Calculated properties

formula; symmetry; method; Frohlich binding (hole) [meV]; Frohlich binding (electron) [meV]
HfZrO4; P-1; DFT-r2SCAN; 292; 234
SiCl3; C2/m; DFT-r2SCAN; 127; 59